| Formula | Space group | System | Functional | Average outward displacement of the defect's nearest neighbors [Å] | Maximum host-atom displacement [Å] |
|---|---|---|---|---|---|
| VTa3NbC5 | R3m | neutral Ta monovacancy (site 2 of 3), 40-site supercell | r²SCAN | 0.029 | 0.154 |